Computed values

PtGeSe in Pca21
functional: HSE06 + SOC
intrinsic S at T = 600 K (DOS scattering model): -587 μV K⁻¹
intrinsic S at T = 900 K (DOS scattering model): -415 μV K⁻¹